DFT results

Ca1 Ni1 Rh1 Si2 [#119] by TASK => mean density of states in a window of roughly ±0.4 eV centred on E_F 0.481 states/eV per atom
CaPd3V4O12 [Im-3], Mo substituting for V, 1 in 8 by r²SCAN => mean density of states in a window of roughly ±0.4 eV centred on E_F 0.370 states/eV per atom, spin polarization ratio near the Fermi energy 82.03 %, net magnetic moment of the simulation cell (spin only) 9 μB, maximum local spin moment 1.081 μB
Al2 Nb1 Ti1 [#123], neutral V_{Al} center, 32-atom cell by MS0 => mean density of states in a window of roughly ±0.4 eV centred on E_F 0.607 states/eV per atom
Al4 Cu2 Ir1 [#65], Ag_{Cu} center, 12.5% Ag by r²SCAN => mean density of states in a window of roughly ±0.4 eV centred on E_F 0.206 states/eV per atom
C1 N1 Sc4 [#10], neutral V_{Sc} center (next to 1 C and 2 N), 24-atom cell by r²SCAN+D3(BJ) => mean density of states in a window of roughly ±0.4 eV centred on E_F 0.668 states/eV per atom
C5 Nb2 Si3 [#156] by WC => mean density of states in a window of roughly ±0.4 eV centred on E_F 0.347 states/eV per atom
molybdenum mononitride (MoN) [#156], vanadium atom occupying a Mo lattice site, 1 in 18 by r²SCAN+SOC => mean density of states in a window of roughly ±0.4 eV centred on E_F 0.540 states/eV per atom
Au1 Ca2 N1 Pt1 [#123], neutral V_{N} center, 30-atom cell by r²SCAN+SOC => mean density of states in a window of roughly ±0.4 eV centred on E_F 0.397 states/eV per atom
NbSnS3Se [P3m1] by BEEF-vdW => mean density of states in a window of roughly ±0.4 eV centred on E_F 0.355 states/eV per atom
Ru2CoNi2Al5 [P4mm], neutral Ni vacancy (14-fold site), 40-atom cell by r²SCAN => mean density of states in a window of roughly ±0.4 eV centred on E_F 0.418 states/eV per atom
211 MAX phase vanadium aluminium carbide, Cl_{C} center, 1 in 8 by r²SCAN => mean density of states in a window of roughly ±0.4 eV centred on E_F 0.577 states/eV per atom
Ag1 Ca1 Sr1 [#107] by rMS-RPBEl => mean density of states in a window of roughly ±0.4 eV centred on E_F 0.849 states/eV per atom
In1 Pt9 Sn2 [#123], Ir_{Pt} center (site 3 of 4), 1 in 36 by vdW-DF2 => mean density of states in a window of roughly ±0.4 eV centred on E_F 0.474 states/eV per atom
Ta2PdSe6 [C2/m] by rev-vdW-DF2 => mean density of states in a window of roughly ±0.4 eV centred on E_F 0.207 states/eV per atom
Co8 Rh1 S8 [#139], Sn_{Co} center, 1 in 16 by r²SCAN+rVV10 => mean density of states in a window of roughly ±0.4 eV centred on E_F 0.518 states/eV per atom
4Hb-tantalum disulphide, I_{S} center (site 1 of 2), 1 in 24 by HSE12 => mean density of states in a window of roughly ±0.4 eV centred on E_F 0.417 states/eV per atom
Y8SiBi3Te4 [R-3m], neutral Y-on-Te antisite (site 1 of 2), 32-atom cell by HSE06 => mean density of states in a window of roughly ±0.4 eV centred on E_F 0.398 states/eV per atom
In5 Mg1 Ni1 [#123] by HSE06 => mean density of states in a window of roughly ±0.4 eV centred on E_F 0.353 states/eV per atom
In2CuMnS4 [I-42m], neutral In vacancy, 32-atom cell by HSE06 => mean density of states in a window of roughly ±0.4 eV centred on E_F 0.128 states/eV per atom, spin polarization ratio near the Fermi energy -19.86 %, net magnetic moment of the simulation cell (spin only) 19.65 μB, maximum local spin moment 4.415 μB
La8 N1 P3 S3 [#166], As_{P} center, 1 in 6 by HSE12 => mean density of states in a window of roughly ±0.4 eV centred on E_F 0.498 states/eV per atom
Al6 Nb1 W1 [#12], neutral Cᵢ center, 24-atom cell by r²SCAN => mean density of states in a window of roughly ±0.4 eV centred on E_F 0.343 states/eV per atom
Bi4 In8 S3 Se1 [#21] by PBEsol => mean density of states in a window of roughly ±0.4 eV centred on E_F 0.317 states/eV per atom, maximum zone-centre vibrational frequency of the computational cell 193.4 1/cm
Cu1 Ni1 Ti4 [#123], Co_{Ni} center, 1 in 4 by HISS => mean density of states in a window of roughly ±0.4 eV centred on E_F 0.464 states/eV per atom
In3 La9 N2 [#164], S_{N} center, 1 in 4 by PBEsol => mean density of states in a window of roughly ±0.4 eV centred on E_F 0.933 states/eV per atom
Co8 Ta3 Ti1 [#115], Sc_{Ta} center (next to 12 Co and 4 Ta), 1 in 6 by r²SCAN+rVV10 => mean density of states in a window of roughly ±0.4 eV centred on E_F 1.047 states/eV per atom, spin polarization ratio near the Fermi energy -4.68 %, net magnetic moment of the simulation cell (spin only) 20.29 μB, maximum local spin moment 1.469 μB
Hf4N5 [I4/m], neutral Hf vacancy, 36-atom cell by GAM => mean density of states in a window of roughly ±0.4 eV centred on E_F 0.003 states/eV per atom
N4 Nb1 Ti1 Zr2 [#187], neutral Zr_{Nb} center, 72-atom cell by HISS => mean density of states in a window of roughly ±0.4 eV centred on E_F 0.285 states/eV per atom
GdCoC [P42/mmc], Y substituting for Gd, 25% Y by MVS => mean density of states in a window of roughly ±0.4 eV centred on E_F 0.533 states/eV per atom, spin polarization ratio near the Fermi energy -36.55 %, net magnetic moment of the simulation cell (spin only) 24.64 μB, maximum local spin moment 6.743 μB
VCr2Pt8 [Immm] by LDA => mean density of states in a window of roughly ±0.4 eV centred on E_F 0.898 states/eV per atom, spin polarization ratio near the Fermi energy 28.48 %, maximum local spin moment 2.557 μB
Mo1 Te8 Ti1 W2 [#1] by r²SCAN+rVV10 => mean density of states in a window of roughly ±0.4 eV centred on E_F 0.437 states/eV per atom
As4 Hf2 Ni2 Pd2 V1 [#6] by r²SCAN => mean density of states in a window of roughly ±0.4 eV centred on E_F 0.350 states/eV per atom, spin polarization ratio near the Fermi energy 31.36 %, maximum local spin moment 1.769 μB
Ba4 Cu1 Pd1 Zn2 [#187], Au_{Pd} center, 1 in 4 by r²SCAN+SOC => mean density of states in a window of roughly ±0.4 eV centred on E_F 0.839 states/eV per atom